Computed values

Q: What does DFT-r2SCAN give for tetragonal Nb7IrGa24 [P4/mmm]?
A: The bulk modulus is 135 GPa.

Q: What does r2SCAN+U give for Co(SCN)2 [C2/m]?
A: The bulk modulus is 19 GPa.

Task: estimate the r2SCAN+U result for monoclinic Li2Mn2(PO4)3 [P21/c].
Answer: bulk modulus 71 GPa

Task: estimate the r2SCAN+U result for triclinic Ba8HgNi7F32 [P1].
Answer: bulk modulus 61 GPa

Task: estimate the DFT-PBEsol result for hexagonal VB2.
Answer: bulk modulus 301 GPa
Experiment gives it a bulk modulus of 322 GPa.

Task: estimate the DFT-r2SCAN result for stannite Cu2CdSnSe4 [I-42m].
Answer: bulk modulus 60 GPa

Q: What does r2SCAN+rVV10 give for chalcopyrite TlCuSe2?
A: The bulk modulus is 58 GPa.

Task: estimate the r2SCAN+rVV10 result for stannite-type Cu2CdGeTe4.
Answer: bulk modulus 54 GPa

Task: estimate the r2SCAN+rVV10 result for monoclinic Cs2ThTe3 [C2/m].
Answer: bulk modulus 23 GPa

Q: What does r2SCAN+rVV10 give for cubic ordered CdSe0.25S0.75 [P-43m]?
A: The bulk modulus is 61 GPa.

Q: What does DFT-r2SCAN give for murdochite-type Mg6MnO8?
A: The bulk modulus is 152 GPa.

Task: estimate the DFT-r2SCAN result for CaAsP2 [P-1].
Answer: bulk modulus 51 GPa

Task: estimate the DFT-r2SCAN result for monoclinic Ag2MgGeSe2S2 [C2].
Answer: bulk modulus 55 GPa

Task: estimate the r2SCAN+U result for olivine MnFeSiO4.
Answer: bulk modulus 136 GPa

Q: What does DFT-r2SCAN give for orthorhombic CaAg2Ga [Pnma]?
A: The bulk modulus is 65 GPa.

Q: What does r2SCAN+U+rVV10 give for 2H-AgCoO2 [P63/mmc]?
A: The bulk modulus is 195 GPa.

Q: What does r2SCAN+rVV10 give for tetragonal ordered ZnTe0.2S0.8 [I-4m2]?
A: The bulk modulus is 74 GPa.

Task: estimate the r2SCAN+rVV10 result for HgZnSe2 [P-4m2].
Answer: bulk modulus 60 GPa

Q: What does DFT-r2SCAN give for monoclinic Zr2CoP [P21/m]?
A: The bulk modulus is 149 GPa.

Task: estimate the r2SCAN+U result for triclinic Ba16Co15SbO48 [P-1].
Answer: bulk modulus 92 GPa

Q: What does DFT-r2SCAN give for orthorhombic Mn6Co5Ge [Cmmm]?
A: The bulk modulus is 104 GPa.

Task: estimate the DFT-r2SCAN result for monoclinic Mn5Al [P2/m].
Answer: bulk modulus 77 GPa

Q: What does DFT-r2SCAN give for trigonal Ti2N [P-31m]?
A: The bulk modulus is 212 GPa.

Task: estimate the DFT-r2SCAN result for orthorhombic Mo2Cr [Cmcm].
Answer: bulk modulus 210 GPa

Q: What does r2SCAN+rVV10 give for rhombohedral Si2BAs [R3m]?
A: The bulk modulus is 108 GPa.

Task: estimate the DFT-r2SCAN result for tetragonal TaRu2Pt [P4/mmm].
Answer: bulk modulus 303 GPa

Q: What does DFT-r2SCAN give for Ti12Ga3Ge [P-6m2]?
A: The bulk modulus is 128 GPa.

Q: What does DFT-r2SCAN give for rhombohedral Nb7Zn6 [R-3m]?
A: The bulk modulus is 164 GPa.

Task: estimate the r2SCAN+rVV10 result for monoclinic ordered Mg0.5Hg0.25Cd0.25S [Pc].
Answer: bulk modulus 61 GPa

Q: What does DFT-r2SCAN give for orthorhombic Zr3BiN [Cmcm]?
A: The bulk modulus is 131 GPa.

Q: What does DFT-r2SCAN give for tetragonal ordered Mg0.4Cd0.6Te0.2S0.8 [I-4m2]?
A: The bulk modulus is 55 GPa.

Task: estimate the DFT-r2SCAN result for Sc3MgCu4 [R-3m].
Answer: bulk modulus 90 GPa